First-principles data

compound & symmetry & method & remark & result \\
\hline
ZrCoSi & Pnma & DFT (r2SCAN) & - & magnetic moment per atom 0.27 μ_B/atom \\
monoclinic SnLi$_2$Cs$_2$Cl$_6$ & C2/m & r2SCAN+rVV10 shifted to the HSE06 gap & - & refractive index at 589 nm in a direction 6° from the a axis 1.77; n$_b$(589 nm) 1.78; refractive index (589 nm, nearly ⊥ ab plane) 1.81 \\
orthorhombic InTa$_7$ & Cmmm & DFT (r2SCAN) & - & nearest-neighbour spacing d(Ta–Ta) 2.82 Å; minimum Ta–In interatomic distance 2.99 Å \\
Ni9RhPt2 & P4/mmm & DFT (r2SCAN) & - & compression modulus 222 GPa \\
Ti3V3Ir2 & R32 & DFT (r2SCAN) & metallic, and in good metals electrons carry most of the heat & B/G 2.28; compressional wave velocity 5.64 km s⁻¹; transverse sound velocity 2.97 km s⁻¹; Debye sound velocity v$_D$ 3.32 km s⁻¹; θ$_{Debye}$ 405 K; minimum lattice thermal conductivity 1.1 W/m·K \\
orthorhombic La$_2$O$_4$ & Amm2 & r2SCAN shifted to the HSE06 gap & - & direct absorption edge (α = 1 μm⁻¹) 4.82 eV; computed onset–gap separation (E$_{onset}$ − E$_{gap}$) 0.67 eV; direct absorption edge (α = 10 μm⁻¹) 6.03 eV; coefficient of direct absorption for 589 nm light 0.00 per μm; ideal solar cell efficiency for a 0.5 μm thick absorber with direct absorption only 0.0 % \\
La2Pd3InSi4 & P-4m2 & DFT (r2SCAN) & - & mean atoms-in-molecules (AIM) charge on La 1.55 e; mean atoms-in-molecules (AIM) charge on Pd -1.05 e; mean atoms-in-molecules (AIM) charge on In 0.25 e; mean atoms-in-molecules (AIM) charge on Si -0.05 e \\
cubic Sn$_4$Cs$_3$Br$_{12}$ & Im-3m & r2SCAN+rVV10 & - & normalized first moment of the occupied Br 4p projected density of states about E$_F$ -2.76 eV \\
tetragonal Al$_4$CoCa$_2$Ge$_2$ & I4/mmm & DFT (r2SCAN) & - & wavelength of the dip in reflectivity 450 nm; reflectance at the local minimum of the reflection spectrum 42 % \\
orthorhombic La$_2$CaN$_2$ & Immm & DFT (r2SCAN) & - & saturation magnetization 0.067 T; DOS spin polarization at E$_F$ -34 % \\
hexagonal yttrium hydroxide & - & DFT (r2SCAN) & - & mean atoms-in-molecules (AIM) charge on Y 2.31 e; mean atoms-in-molecules (AIM) charge on O -1.32 e; mean atoms-in-molecules (AIM) charge on H 0.55 e \\
orthorhombic MoAmRa$_2$O$_6$ & Fmmm & r2SCAN+U & - & Am-projected spin moment magnitude from a calculation with spin-orbit coupling 4.93 μ_B; Mo-projected spin moment magnitude from a calculation with spin-orbit coupling 0.69 μ_B \\